compound & system & method & remark & s-like net spin within the atom's PAW radius [electrons] & p contribution to the atom's net spin in its projector augmented-wave (PAW) sphere [electrons] \\
\hline
InGaZnO4 (amorphous) & O atom (neighbours Ga at 1.91 Å (which has 5 O), In at 2.16 Å (4 O), In at 2.20 Å (5 O); 4.4 Å from the defect) at an O vacancy holding one H (charge 0; as H on metal; the missing O was bonded to 1 In, 1 Ga and 1 Zn; nearest metals Ga at 1.8 Å, Zn at 2.1 Å, In at 2.5 Å, Zn at 2.7 Å and Zn at 3.2 Å) & LAK on r2SCAN geometries & a learned potential made the glass; it may ionize in a larger cell; this form is never the stable one in HSE06 & 0.006 & 0.067 \\